We ran r2SCAN on C on As's site next to C on As's site in CuAu-I ordered InGaAs2 (P-4m2) (In and Ga in alternate (001) planes (the real alloy is mostly random), charge +2, C1 symmetry, local vibrational mode: the 4th highest of 4 found about its light atoms) (remark: may lie within the host's longitudinal optical band) and found that its tilt of the oscillation direction away from the c-axis for the other C atom of the defect complex is 49 degrees.